Crystal & Symmetry & Case & Method & Remark & Result & experiment \\
\hline
LiOH (lithium hydroxide) & P4/nmm & lithium-site manganese (Mn$_{Li}$), under -1% of biaxial strain in the (001) plane, 1 in 8 & HSE06 & doubtful: the moment doesn't fit the electron count, so bands are partly filled on this k-mesh & calculated width of the largest electronic gap close to E$_{F}$ 2.050 eV; calculated energy gap between occupied and unoccupied states 0.000 eV; net magnetic moment of the simulation cell (spin only) 4.25 μ_B; highest spin moment of any atom 4.097 μ_B & - \\
LiNO3 & R-3c & neutral O_i defect, 30-atom cell & r²SCAN & - & calculated width of the largest electronic gap close to E$_{F}$ 2.767 eV; calculated energy gap between occupied and unoccupied states 2.767 eV & - \\
ordered WSe$_{1.75}$Te$_{0.25}$ & Cm & neutral tungsten monovacancy (V$_{W}$) (site 1 of 4), 24-atom cell & HSE06 & - & calculated width of the largest electronic gap close to E$_{F}$ 0.245 eV; calculated energy gap between occupied and unoccupied states 0.245 eV & - \\
InGa3Se2S2 & P3m1 & - & LDA & - & calculated width of the largest electronic gap close to E$_{F}$ 0.655 eV; calculated energy gap between occupied and unoccupied states 0.655 eV & - \\
tetragonal PTO & P4mm & titanium-site tantalum (Ta$_{Ti}$), 25% Ta & HSE06 & - & calculated width of the largest electronic gap close to E$_{F}$ 2.343 eV; calculated energy gap between occupied and unoccupied states 0.420 eV; net magnetic moment of the simulation cell (spin only) 0.996 μ_B; highest spin moment of any atom 0.717 μ_B & - \\
WO$_{3}$ (tungsten(VI) oxide) & P$\bar{4}$2$_{1}$m & - & GLLB-SC & - & calculated width of the largest electronic gap close to E$_{F}$ 2.789 eV; calculated energy gap between occupied and unoccupied states 2.789 eV & WO3 (P21/c): band gap = 2.7 eV (indirect) \\
Hf3ZrO8 & P-42m & neutral Hf vacancy (site 1 of 2), 24-atom cell & PBE0@PBE & - & calculated width of the largest electronic gap close to E$_{F}$ 2.884 eV; calculated energy gap between occupied and unoccupied states 2.615 eV; net magnetic moment of the simulation cell (spin only) 4 μ_B; highest spin moment of any atom 0.437 μ_B & - \\
GaBP$_{2}$ & R3m & - & HSE06@PBE & doubtful & calculated width of the largest electronic gap close to E$_{F}$ 1.228 eV; calculated energy gap between occupied and unoccupied states 1.228 eV & - \\
As$_{2}$Se$_{3}$ (arsenic selenide) & - & selenium-site iodine (I$_{Se}$) (site 1 of 3) in a sheet, 16.7% I & HSEsol & doubtful & calculated width of the largest electronic gap close to E$_{F}$ 0.216 eV; net magnetic moment of the simulation cell (spin only) 1 μ_B & - \\
LuRbO$_{2}$ & R$\bar{3}$m & neutral lutetium monovacancy (V$_{Lu}$), 28-atom cell & r²SCAN & - & calculated width of the largest electronic gap close to E$_{F}$ 4.253 eV; calculated energy gap between occupied and unoccupied states 0.000 eV & - \\
ordered WS$_{0.5}$Se$_{1.5}$ & P3m1 & sulfur-site phosphorus (P$_{S}$), 1 in 4 & PBE+D3(BJ) & - & calculated width of the largest electronic gap close to E$_{F}$ 0.414 eV; calculated energy gap between occupied and unoccupied states 0.000 eV & - \\
SnPtS4 & P2/m & neutral S vacancy (next to 2 Pt and 1 Sn), under -2.25% of biaxial strain in the (001) plane ({10-10} on the underlying hexagonal axes), 24-atom cell & r2SCAN+rVV10 & - & calculated width of the largest electronic gap close to E$_{F}$ 0.366 eV; calculated energy gap between occupied and unoccupied states 0.366 eV & - \\
ordered Sn$_{1.5}$Ge$_{1.5}$N$_{4}$ & R3 & nitrogen-site oxygen (O$_{N}$) (next to 3 Ge), 1 in 16 & LAK & - & calculated width of the largest electronic gap close to E$_{F}$ 0.951 eV; calculated energy gap between occupied and unoccupied states 0.000 eV & - \\
P (phosphorus) & - & two-dimensional crystal & r²SCAN & - & calculated width of the largest electronic gap close to E$_{F}$ 2.159 eV; calculated energy gap between occupied and unoccupied states 2.159 eV & - \\
rock-salt CdS & Fm-3m & Zn substituting for Cd, 1 in 16 & PBE & - & calculated width of the largest electronic gap close to E$_{F}$ 0.221 eV; calculated energy gap between occupied and unoccupied states 0.221 eV & undoped CdS (wurtzite, P63mc): band gap = 2.42 eV (at Γ) \\
ordered AlP$_{0.5}$As$_{0.25}$Sb$_{0.25}$ & R3m & - & r²SCAN & - & calculated width of the largest electronic gap close to E$_{F}$ 0.524 eV; calculated energy gap between occupied and unoccupied states 0.524 eV & - \\